Q: What does ωB97M-V/C-PCM//B3LYP-D4 give for the breaking of the Si-O bond of Si(OH)₂-O by HF under aqueous conditions in strained SiO₂ modeled as the cyclic cluster Si(OH)₂O(SiH₂O)₂ (with 3 extra explicit water molecules and 1 M etchant, via an associative route) (remark: this method missed its lab check)?
A: The Gibbs energy of the reactant complex relative to the separated reactants (25 °C) is 22.5 kJ/mol, the Gibbs energy of the first transition state relative to the separated reactants (Si-F forms and 2 H transfers, 25 °C) is 62.8 kJ/mol, the Gibbs energy of the intermediate relative to the separated reactants (adduct, 25 °C) is 55.3 kJ/mol and the Gibbs energy of the product complex relative to the separated reactants (25 °C) is -2.7 kJ/mol.

Q: What does r2SCAN ΔSCF on r2SCAN+rVV10 geometries give for a surface Al atom (bonded to 6 Ni and 4 Al, and to O of the adsorbate; 0.1 Å above the adsorbate-free surface's top heavy atom; one of 2 alike) beside intact adsorbed HCOOH on bare NiAl(110) (coverage 1.08 per nm²) (remark: its lab check passed, but had no case like this)?
A: The core-level Al 2p3/2 binding-energy shift (relative to the substrate's own line) is 0.24 eV, the initial-state part of the Al 2p3/2 shift (relative to the substrate's own line) is 0.21 eV and the final-state (screening) part of the Al 2p3/2 shift (relative to the substrate's own line) is 0.03 eV.

Q: What does rev-vdW-DF2//r2SCAN+rVV10 give for the reaction [C6H15O3Si]* + Ru(EtCp)2 → EtCp* + [C6H15O3Si]Ru(EtCp)* (Ru(EtCp)2 = bis(ethylcyclopentadienyl)ruthenium) at a full inhibitor layer of trimethoxy(propyl)silane (bound by Si(nPr)(OMe)3 → SiC6H15O3* + ½ H2; 1.9 per nm²) on Ru (0001), bare (1.57 nm² supercell) (remark: not checked against measurements)?
A: The reaction energy (from the separated reactants to the adsorbed products) is 2.20 eV.

Task: estimate the HISS result for a C interstitial defect (Cᵢ) in monoclinic HfO₂ (spin-polarized, total moment 1 μB at charge state -3 and 0 μB at charge state -4, not the lowest-energy structure but a metastable one at charge state -3) (remark: one charge is never the lowest (negative U); the same atoms are lower as another defect; an unsure charge correction; the host also self-traps holes; such values missed their lab check).
Answer: vertical emission energy if radiative (hole capture at charge -4) 3.29 eV and vertical photoionization energy (hole release from charge -3) 6.01 eV

Q: What does PBEsol give for wurtzite GaN co-doped with Ca (25% of cation sites) and Ti (25% of cation sites) (zero stress, one Ga₂₄Ca₁₂Ti₁₂N₄₈ special quasirandom structure (SQS)) (remark: not checked against measurements)?
A: The lattice constant a is 3.369 Å and the lattice constant c is 5.235 Å.

Task: estimate the r2SCAN result for an In atom (bonded to 5 O; 3.31 Å from the defect) at an O vacancy holding one H (charge +1; as H on metal; the missing O was bonded to 2 Ga and 1 Zn; nearest metals Ga at 1.9 Å, Zn at 2.7 Å, Ga at 3.1 Å, Zn at 3.2 Å and Ga at 3.3 Å) in low-density amorphous InGaZnO₄ (5.24 g/cm³) (remark: not checked against measurements; a learned potential made the glass; without the cell's charged background, about 0.2 eV higher per unit of positive charge; with the core hole its sign may differ).
Answer: initial-state In 1s binding-energy shift (relative to its element's mean in the defect-free film) 0.73 eV and initial-state In 1s binding-energy shift (relative to the same atom without the defect) 0.06 eV

Q: What does r2SCAN+rVV10 give for the reaction Si-O + HF → Si-F + H-O of one molecule with one Si-O bond in methylated silica glass (SiCOH) with three Si atoms for every two methyl groups (simulation cell Si₂₇C₁₈O₄₅H₅₄) (representative scissile bond of 1.63 Å, attacked Si center bearing 3 O and 1 C, departing O 2-fold coordinated by Si with a bond angle of 148°) (remark: this method missed its lab check on reaction energies; the glass is a bond-switching model)?
A: The free energy of reaction (each gas at 1 bar, 25 °C) is 0.10 eV, the free energy of reaction (each gas at 1 bar, 400 °C) is 0.65 eV and the free energy of reaction (each gas at 1 bar, 900 °C) is 1.36 eV.

Q: What does HSE06 on r2SCAN+rVV10 geometries give for Mg-doped rocksalt ZnO with 58.3% of the cation sites substituted (zero stress, one Mg₂₈Zn₂₀O₄₈ special quasirandom structure (SQS)) (remark: not checked against measurements)?
A: The highest filled level relative to the wurtzite phase's (aligned at the anions) is 0.51 eV and the lowest empty level relative to the wurtzite phase's (aligned at the anions) is 0.93 eV.